Calculated properties

crystal	symmetry	method	net moment [μB/atom]
ordered Ga0.75Al0.25N	Pmn21	r²SCAN	0.00